Compound & Space group & System & Functional & Result \\
\hline
HfNbNiSi₃ & Amm2 & - & HSE06 & bulk elastic modulus 154 GPa \\
PNbO₄ & Cmcm & - & r²SCAN & reciprocal of the direction-averaged inverse hole effective mass 1.718 m_e \\
CsRb3H4Se4 & P1 & - & AM05 & atomic volume 31 Å^3/atom \\
VZrCrRu & P4mm & - & WC & net magnetization 0.1 μ_B/atom \\
ordered AlP₀.₅As₀.₅ & Pmc2₁ & +1% [100] uniaxial strain & HSE06 & calculated band gap 2.4 eV \\
TiW2Sn & Ama2 & - & PBEsol+DMFT & largest long-lived d-shell local moment in the paramagnetic state 0.083 μB; largest unscreened (instantaneous) d-shell local moment 1.610 μB; effective mass enhancement 1.053 \\
Mg₆ZnSi & Pm3̄ & - & r²SCAN & electron-phonon resistivity at 300 K 20 uOhm cm \\
NaAg₂ScCl₆ & R3̄ & +2% axial strain along [11̄00] at fixed cross-section & r2SCAN+D3(BJ) & mean high-frequency relative permittivity 3.399; n∞ (orientational average) 1.844 \\